Simulation summary

Task: estimate the r²SCAN result for rhombohedral Cr3Se4 (R-3).
Answer: average volume per atom 19.0 A^3/atom